compound; space group; system; functional; work function [eV]
TaVC2; -; (100)-oriented film, about 13 Å thick, with W for the outermost V; PBEsol; 4.13
ZrMg; P4/nmm; (110) face, 10.8 Å film; r2SCAN; 3.54